When ZnMn$_2$SnO$_6$ (R3, no. 146) is calculated with PET-OMat-S (machine-learned potential), the B$_0$ is 140 GPa.

When ZnSiSe$_3$ (R$\bar{3}$, no. 148) is calculated with DFT (LDA) (remark: doubtful: it relaxed to a cell whose proportions differ from the given one's by over 8%), the G$_H$ is 24.22 GPa, the Hill Young's modulus E$_H$ is 64.29 GPa, the C$_{11}$ is 162.7 GPa, the C$_{12}$ is 71.84 GPa and the C$_{13}$ is 28.63 GPa.

When Li$_2$RaSnSe$_4$ (I$\bar{4}$2m, no. 121) is calculated with DFT-r2SCAN, the direction-averaged optical dielectric constant is 5.108, the isotropically averaged refractive index n(λ → ∞) is 2.260 and the birefringence (n$_e$ − n$_o$) is -0.013.

When ω-Ta (P6/mmm) is calculated with DFT-HSE06 (remark: without LO-TO splitting), the maximum zone-center phonon frequency (no LO-TO splitting) is 155 cm⁻¹.